Calculated properties

Within r²SCAN + spin-orbit coupling, YAgSnS3 [Pnma, #62] is found to have a valence spin splitting of 0.00 meV, a valence spin splitting coefficient α of 0.00 eV Å, a conduction spin splitting of 0.00 meV and a conduction spin splitting coefficient α of 0.00 eV Å.

Within r²SCAN + spin-orbit coupling, C14H21NO3Si [P-1, #2] is found to have a valence spin splitting of 0.00 meV, a valence spin splitting coefficient α of 0.00 eV Å, a conduction spin splitting of 0.00 meV and a conduction spin splitting coefficient α of 0.00 eV Å.

K2GeTe3O12 [R-3m, #166] was studied in r²SCAN + spin-orbit coupling, where its valence spin splitting equals 0.00 meV, its valence spin splitting coefficient α equals 0.00 eV Å, its conduction spin splitting equals 0.00 meV and its conduction spin splitting coefficient α equals 0.00 eV Å.

C15H9ClN4O [P-1, #2] was studied in r²SCAN + spin-orbit coupling, where its valence spin splitting equals 0.00 meV, its valence spin splitting coefficient α equals 0.00 eV Å, its conduction spin splitting equals 0.00 meV and its conduction spin splitting coefficient α equals 0.00 eV Å.

Within r²SCAN + spin-orbit coupling, Rb2Pd3PtO6 [R-3m, #166] is found to have a valence spin splitting of 0.00 meV, a valence spin splitting coefficient α of 0.00 eV Å, a conduction spin splitting of 0.00 meV and a conduction spin splitting coefficient α of 0.00 eV Å.

Rb5PTe [P4/mmm, #123] was studied in r²SCAN + spin-orbit coupling, where its valence spin splitting equals 0.00 meV, its valence spin splitting coefficient α equals 0.00 eV Å, its conduction spin splitting equals 0.00 meV and its conduction spin splitting coefficient α equals 0.00 eV Å.

Within r²SCAN + spin-orbit coupling, K3Na2TlCl6 [C2/m, #12] is found to have a valence spin splitting of 0.00 meV, a valence spin splitting coefficient α of 0.00 eV Å, a conduction spin splitting of 0.00 meV and a conduction spin splitting coefficient α of 0.00 eV Å.

Within r²SCAN + spin-orbit coupling, C11H9AuCl3N [P-1, #2] is found to have a valence spin splitting of 0.00 meV, a valence spin splitting coefficient α of 0.00 eV Å, a conduction spin splitting of 0.00 meV and a conduction spin splitting coefficient α of 0.00 eV Å.

langasite-type Ba3Ga2Ge4O14 was studied in r²SCAN + spin-orbit coupling, where its valence spin splitting equals 14 meV and its conduction spin splitting equals 0.00 meV.

Within r²SCAN + spin-orbit coupling, RbIBr2 [P63/mmc] is found to have a valence spin splitting of 0.00 meV, a valence spin splitting coefficient α of 0.00 eV Å, a conduction spin splitting of 0.00 meV and a conduction spin splitting coefficient α of 0.00 eV Å.

Pb2O3 [Cmcm] was studied in r²SCAN + spin-orbit coupling, where its valence spin splitting equals 0.00 meV, its valence spin splitting coefficient α equals 0.00 eV Å, its conduction spin splitting equals 0.00 meV and its conduction spin splitting coefficient α equals 0.00 eV Å.

K3LaBi2O6 [P-3m1, #164] was studied in r²SCAN + spin-orbit coupling, where its valence spin splitting equals 0.00 meV, its valence spin splitting coefficient α equals 0.00 eV Å, its conduction spin splitting equals 0.00 meV and its conduction spin splitting coefficient α equals 0.00 eV Å.

CoAu3(NH3)6(CN)6·2H2O [P-1, #2] was studied in r²SCAN + spin-orbit coupling, where its valence spin splitting equals 0.00 meV, its valence spin splitting coefficient α equals 0.00 eV Å, its conduction spin splitting equals 0.00 meV and its conduction spin splitting coefficient α equals 0.00 eV Å.

Within r²SCAN + spin-orbit coupling, RbNa3Ag2Sb2 [Pm, #6] is found to have a valence spin splitting of 6 meV, a valence spin splitting coefficient α of 0.27 eV Å, a conduction spin splitting of 0.00 meV and a conduction spin splitting coefficient α of 0.10 eV Å.

Within r²SCAN + spin-orbit coupling, Ba5Sb8S17 [C2/c, #15] is found to have a valence spin splitting of 0.00 meV, a valence spin splitting coefficient α of 0.00 eV Å, a conduction spin splitting of 0.00 meV and a conduction spin splitting coefficient α of 0.00 eV Å.

Within r²SCAN + spin-orbit coupling, C6H8N2O3S [P21/c, #14] is found to have a valence spin splitting of 0.00 meV, a valence spin splitting coefficient α of 0.00 eV Å, a conduction spin splitting of 0.00 meV and a conduction spin splitting coefficient α of 0.00 eV Å.

Within r²SCAN + spin-orbit coupling, CsPb2NpO6 [R3, #146] is found to have a valence spin splitting of 180 meV and a conduction spin splitting of 45 meV.

SrMgBe2F8 [C2/m, #12] was studied in r²SCAN + spin-orbit coupling, where its valence spin splitting equals 0.00 meV, its valence spin splitting coefficient α equals 0.00 eV Å, its conduction spin splitting equals 0.00 meV and its conduction spin splitting coefficient α equals 0.00 eV Å.

C22H18O8Zn [C2] was studied in r²SCAN + spin-orbit coupling, where its valence spin splitting equals 0.00 meV and its conduction spin splitting equals 0.00 meV.

Within r²SCAN + spin-orbit coupling, KNaSnS3 [Cmcm, #63] is found to have a valence spin splitting of 0.00 meV, a valence spin splitting coefficient α of 0.00 eV Å, a conduction spin splitting of 0.00 meV and a conduction spin splitting coefficient α of 0.00 eV Å.

Within r²SCAN + spin-orbit coupling, AgH4F5 [I41/a, #88] is found to have a valence spin splitting of 0.00 meV, a valence spin splitting coefficient α of 0.00 eV Å, a conduction spin splitting of 0.00 meV and a conduction spin splitting coefficient α of 0.00 eV Å.

Within r²SCAN + spin-orbit coupling, Cs2ThBr4Cl2 [C2/m, #12] is found to have a valence spin splitting of 0.00 meV, a valence spin splitting coefficient α of 0.00 eV Å, a conduction spin splitting of 0.00 meV and a conduction spin splitting coefficient α of 0.00 eV Å.

Within r²SCAN + spin-orbit coupling, AgCNH2S2 [I-42d, #122] is found to have a valence spin splitting of 18 meV and a conduction spin splitting of 0.00 meV.

CsBa2Al2F11 [I4/mmm] was studied in r²SCAN + spin-orbit coupling, where its valence spin splitting equals 0.00 meV, its valence spin splitting coefficient α equals 0.00 eV Å, its conduction spin splitting equals 0.00 meV and its conduction spin splitting coefficient α equals 0.00 eV Å.